## PtNiO2, thin film exposing the (11-20) face, about 7 Å thick (on the ordered crystal's own axes), with Hg for the outermost Ni
HSE06 results
calculated VBM–CBM gap: 0.0 eV

## Ca3PdIn3Sn2 [P-62m], (10-10) surface, 6.5 Å film
BEEF-vdW results
calculated VBM–CBM gap: 0.0 eV